- cubic BaWF₆ (Fm3̄m): LDA (remark: without LO-TO splitting) highest zone-center phonon frequency 680 cm-1
- PtNi2Co3 (P4/mmm): PBEsol (remark: without LO-TO splitting) highest zone-center phonon frequency 272 cm-1